Calculated properties

Crystal & Space group & System & Functional & Result \\
\hline
orthorhombic rubidium praseodymium chloride Rb2PrCl5 & Pnma & T = 300 K & r²SCAN+rVV10 & median free path (heat carriers) 11 nm; median speed (heat carriers) 1.6 km/s; median lifetime (heat carriers) 6.3 ps \\
scheelite-type SrCrO4 & - & holes & r²SCAN + spin-orbit coupling & Seebeck coefficient at 900 K (doping 1e+18 per cm³) 864 μV/K; Seebeck coefficient at 900 K (doping 1e+19 per cm³) 666 μV/K; Seebeck coefficient at 900 K (doping 1e+20 per cm³) 468 μV/K; Seebeck coefficient at 900 K (doping 1e+21 per cm³) 271 μV/K \\